Computed values

We ran DFT-r2SCAN on As4CdTh4Y in I4/m and found that its elastic shear modulus is 41 GPa and its Young's modulus E is 107 GPa.
When Ni2Pd2Rh in R-3m is calculated with DFT-r2SCAN, the elastic shear modulus is 89 GPa and the Young's modulus E is 233 GPa.
When Ge4Sr in R-3m is calculated with r2SCAN+rVV10, the elastic shear modulus is 42 GPa and the Young's modulus E is 102 GPa.
When H3Tc2W2 in Pbam is calculated with DFT-r2SCAN, the elastic shear modulus is 186 GPa and the Young's modulus E is 465 GPa.
When C3NNb4 in R-3m is calculated with DFT-r2SCAN, the elastic shear modulus is 186 GPa and the Young's modulus E is 465 GPa.
We ran DFT-r2SCAN on TiAg7 in Fm-3m and found that its elastic shear modulus is 32 GPa and its Young's modulus E is 86 GPa.
When Cu8ZnBe3O16 in P-4m2 is calculated with DFT-r2SCAN, the elastic shear modulus is 97 GPa and the Young's modulus E is 250 GPa.
We ran DFT-PBEsol on C2Mn2Ta in R-3m and found that its elastic shear modulus is 104 GPa and its Young's modulus E is 271 GPa.